Simulation summary

Calculations on O adsorbed on clean Pd(111), coverage 3.8 nm⁻² (in-plane supercell area: 0.79 nm2) with r2SCAN+rVV10 (remark: from a provisional projection; its electronic state is in doubt; r2SCAN+rVV10's magnetism here may be an artefact) yield an initial-state average ICOHP of the back bonds to Pd left unbroken, for surface Pd that gains 1 added O neighbors of -0.91 eV and a back-bond strength as mean ICOHP after modification, intact Pd–Pd bonds of surface Pd bonded to 1 added O of -0.81 eV.